According to MACE-MPA-0+D3(BJ) (machine-learned potential), monoclinic C2H6Hg2O6S2 (No. 15) has a mean atomic volume of 13 Å3/atom.